DFT results

We ran DFT (PBEsol) on the (110) surface of TiMoC in I41md (7.5 Å film) and found that its γ_surf is 3.12 J/m^2. We ran vdW-DF2 on a (110) slab of Ta-Co compound TaCo in Cmcm (d_slab = 12.7 Å) and found that its E_vac − E_F is 4.46 eV. We ran DFT (LDA) on a neutral vacant In site in Au-Zn-In compound Au2Zn2In in P4/mbm (30-site supercell) and found that its density of states within about 0.4 eV of the Fermi energy is 0.290 states/eV per atom. When a (101) slab of W-Pt-Cu compound WPt3Cu2 in P4/mmm (d_slab = 5.4 Å) is calculated with DFT (PBEsol), the density of states within about 0.2 eV of the Fermi energy is 0.777 states/eV per atom. When C incorporated on the N sublattice (site 2 of 4) in AsGa5N4 in R3m (on 1 of 16 sublattice sites) is calculated with DFT (r2SCAN), the density of states within about 0.4 eV of the Fermi energy is 0.057 states/eV per atom. When rocksalt scandium monoselenide is calculated with DFT (r2SCAN), the lattice constant a is 5.461 angstrom, the density ρ is 5.054 g/cc, the average nearest-neighbor distance is 2.731 angstrom and the closest atom–atom distance is 2.731 angstrom. Experimentally, ScSe (Fm-3m) has a = 5.398 Å (NaCl type, 298 K). When CaLa3Fe4O12 in Pm is calculated with r2SCAN+rVV10, the density of states within about 0.4 eV of the Fermi energy is 0.226 states/eV per atom, the spin polarisation in the vicinity of the Fermi level is 0.44 % and the largest on-site spin moment is 3.825 μ_B. When a neutral Pb vacancy (next to 6 S) in Pb4S3Se in R-3m (32-atom cell, from the pure elements) is calculated with MACE-MPA-0 (machine-learned potential), the energy of formation is 1.68 eV. We ran hybrid DFT (HSE06) on a neutral C vacancy (site 3 of 6) in Hf2WSi3C6 in P3m1 (36-atom cell) and found that its density of states within about 0.4 eV of the Fermi energy is 0.184 states/eV per atom. We ran MACE-MPA-0 (machine-learned potential) on theta-aluminum oxide(100) (d_slab = 22.9 Å) and found that its γ_surf is 0.63 J/m^2. When Al2O3 (phase not stated) is measured, the mean surface energy is 0.905 J/m² (polycrystal). We ran hybrid DFT (HSE06) on a (110) slab of Fe-Co-Pt compound FeCoPt in I4mm (d_slab = 7.6 Å) and found that its magnetization M is 1.91 μB per atom. When the Nb-W-Mo compound Nb3W4Mo in P4mm is calculated with DFT (r2SCAN), the lattice constant a is 3.199 angstrom, the c is 12.95 angstrom, the density ρ is 13.91 g/cc, the average nearest-neighbor distance is 2.770 angstrom and the closest atom–atom distance is 2.747 angstrom. When the (100) surface of Cs2MgCl4 in I4/mmm (10.1 Å film) is calculated with hybrid DFT (HSE06), the γ_surf is 0.17 J/m^2. When Co4Ni in I4/m is calculated with MS0, the density of states within about 0.2 eV of the Fermi energy is 0.650 states/eV per atom, the spin polarisation in the vicinity of the Fermi level is -54.95 % and the largest on-site spin moment is 1.756 μ_B. When a (010) slab of Pd-Ni-Al compound Pd6NiAl2 in Fmmm (d_slab = 10.3 Å) is calculated with hybrid DFT (HSE06), the E_vac − E_F is 4.70 eV. We ran r2SCAN+rVV10 on Ag incorporated on the Mg sublattice in karrooite (magnesium dititanate) (on 1 of 6 sublattice sites) (remark: doubtful: it includes the strain energy of another functional's geometry) and found that its ΔE_sub is 7.14 eV.